Simulation summary

HBr on the hydroxylated (111) surface of cubic bixbyite Y2O3, 3.1 bridging OH nm⁻², molecular adsorption, coverage 0.52 nm⁻²
functional: rev-vdW-DF2//r2SCAN+rVV10
remark: not checked against measurements; at best metastable, as a reacted form is lower in r2SCAN+rVV10
adsorption energy, defined as E(adsorbate/surface) − E(surface) − E(free adsorbate): -0.33 eV

acetylacetone (enol) adsorbed on GaN(0001), with OH on three in four of the top Ga atoms and H2O on the rest, molecular adsorption, coverage 0.95 nm⁻²
functional: HSE06-D3//r2SCAN+rVV10
remark: not checked against measurements; the slab has an unscreened polarization field; the surface is metastable, as it has a lower form
adsorption energy, defined as E(adsorbate/surface) − E(surface) − E(free adsorbate): -0.69 eV